DFT results

When tetragonal BeCd₄Se₅ (space group I4̄) is calculated with PET-OMAD-S+D3(BJ) (machine-learned potential), the formation enthalpy is -0.53 eV/atom.

When B substituting for C (next to 6 Ti) in Ti3TaAl2C2 (space group P3m1) (12.5% B) is calculated with SG4, the DOS within ~0.4 eV of EF is 0.402 states/eV per atom.

When Hf substituting for Ca (14-fold site) in Ca3Pd2 (space group R-3) (1 in 18) is calculated with vdW-DF-C09, the DOS within ~0.4 eV of EF is 0.447 states/eV per atom.

When Bi substituting for Te in NaInSeTe (space group Cc) (1 in 8) is calculated with DD-r2SCANH, the computed ε(lowest unoccupied) − ε(highest occupied) is 1.742 eV, the total spin magnetic moment of the cell is 1 Bohr magnetons and the largest local spin magnetic moment μ_spin is 0.363 Bohr magnetons.

We ran GGA-PBEsol on the (0001) face of trigonal TiMo₂ (space group P3̄m1) (8.3 Å film) and found that its γ_surf is 3.49 J m⁻².

We ran mBEEF on Ru2O5 (space group C2/c) and found that its DOS within ~0.4 eV of EF is 0.615 states/eV per atom.

We ran vdW-DF3-opt1 on Ca2BiF (space group P21/c) and found that its direction-averaged hole mass mh (harmonic mean) is 0.250 m_0.

When a neutral Sc self-interstitial (Scᵢ) in triclinic Sc₆C₂PSe₃ (space group P1̄) (36-atom cell, from the pure elements) is calculated with GGA-PBEsol, the ΔEf is 3.88 eV.

When the (0 1 0) face of orthorhombic FeCo₅ (space group Cmmm) (5.3 Å film) is calculated with SevenNet-0 (machine-learned potential), the γ_surf is 2.26 J m⁻².

When a neutral Ag vacancy (site 2 of 5) in Ag5In3 (space group P3m1) (32-atom cell, Ag-rich) is calculated with r2SCAN+rVV10 (remark: doubtful), the ΔEf is 0.76 eV.

We ran GGA-PBEsol on the (0 1 0) face of monoclinic AgCdInSe₃ (space group Cm) (6.4 Å film) and found that its γ_surf is 0.35 J m⁻².

We ran r²SCAN on the (1 0 0) face of tetragonal Pt₄Sn (space group I4/m) (9.4 Å film) and found that its DOS within ~0.2 eV of EF is 0.750 states/eV per atom.